a-InGaZnO4 at a low density of 4.75 g/cm³, O atom (bonded to 2 In and 2 Zn; 3.27 Å from the defect) at interstitial H (charge -1; as H on metal; nearest metals In at 1.9 Å, In at 1.9 Å, Ga at 3.2 Å, Ga at 3.2 Å and Zn at 3.3 Å)
functional: r²SCAN
remark: such values missed their lab check; a learned potential made the glass; usually not the lowest form at this charge; includes a lasting rearrangement of the glass
¹⁷O quadrupole coupling C_Q (eQV_zz/h): 4.15 MHz
asymmetry parameter of the nuclear quadrupole interaction: 0.34

a-In–Ga–Zn–O with cation ratio In:Ga:Zn = 1:2:1, O atom (bonded to 1 In and 3 Ga; 3.86 Å from the defect) at interstitial H (charge -1; as H on metal; nearest metals Zn at 1.7 Å, Ga at 1.9 Å, Ga at 2.5 Å, Ga at 2.8 Å and Zn at 3.1 Å)
functional: HSE06 on r2SCAN geometries
remark: such values missed their lab check; a learned potential made the glass; usually not the lowest form at this charge; includes a lasting rearrangement of the glass
¹⁷O quadrupole coupling C_Q (eQV_zz/h): 2.89 MHz